Br on O's site in alpha-Al2O3 in R-3c (charge +1) was studied in DFT-HSE06, where its Br–Al distance to the 2 nearest Al neighbors equals 2.18 angstrom, its k_stretch(Br–Al) for the 2 nearest Al atoms equals 14.2 eV/Å², its interatomic distance r(Br–Al) to the 3rd through 4th closest Al atoms equals 2.30 angstrom and its spring constant for stretching between bromine and the 3rd to 4th closest aluminum atoms equals 8.5 eV/Å².